Computed values

Formula; Space group; System; Functional; Remark; Result
B1 zirconium carbide; -; P_C, substitution level 1/16; DFT-LDA; -; average DOS within approximately ±0.4 eV of the Fermi level 0.180 states/eV per atom
rhombohedral AlGaO3; R3m, rhombohedral; -; PET-OMAD-S+D3(BJ) (machine-learned potential); doubtful: it relaxed to a cell whose proportions differ from the given one's by over 8%; atomic volume 9.7 Å^3/atom
triclinic SiSn; P1, triclinic; V_Sn^{0} (site 4 of 4), in the silicon-rich limit, using a cell of 32 atoms; PET-MAD-S 1.6 (machine-learned potential); -; ΔEf 1.37 eV
Be24HfMn; C2/m; -; MACE-MPA-0 (machine-learned potential); -; heat of formation -0.10 eV per atom
ZrTiSe4; P2/m; sheet, 2 layers; PBE+D3(BJ); -; workfunction 5.34 eV
rhombohedral SnZn2GeO6; R3, rhombohedral; -; PBE+D3(BJ); -; directionally averaged hole effective mass (harmonic mean) 2.286 m_0
orthorhombic GeSn2SiO8; Pmmm, orthorhombic; -; LAK; -; computed electronic band gap 2.07 eV
trigonal W3MoCr4N8; P-3m1, trigonal; -; GGA-PBEsol; doubtful; atomic volume 8.9 Å^3/atom
orthorhombic Cu2SrSb2; Cmme, orthorhombic; Si_Sb (5-fold site), substitution level 1/12; GGA-PBEsol; -; average DOS within approximately ±0.4 eV of the Fermi level 0.295 states/eV per atom
tetragonal thorium diantimonide (ThSb2); P4/nmm, tetragonal; (100) face, 8.7 Å thick layer; rev-vdW-DF2; doubtful: it includes the strain energy of another functional's geometry; γ_surf 1.18 J/m²
monoclinic Sn4S5Te2Se; Cm, monoclinic; -; GGA-PBEsol; -; "crystal density 5.185 g/cm3; nearest-neighbor distance averaged over all atoms 2.650 Å; unit-cell parameter a 12.71 Å; unit-cell parameter b 7.840 Å; lattice constant c 7.420 Å; conventional unit cell angle β 122.9 °"
CoHfSi; -; film with its surfaces parallel to the (110) planes, film thickness ~8 Å, plane indexed on the ordered lattice, Pt replacing the outermost Co atoms; GGA-PBE; -; average DOS within approximately ±0.2 eV of the Fermi level 0.760 states/eV per atom